Formula  Space group  Method  Result
GeSiCSn  Pmm2, no. 25  GGA-PBE  lattice parameter a 3.271 Å; unit-cell parameter b 4.008 Å; c-axis length 5.635 Å; mass density 5.203 g/cm³; average nearest-neighbor distance 2.135 Å
WPO5  Pnma, no. 62  GGA-PBEsol  longest W bond length in the first coordination shell 2.009 Å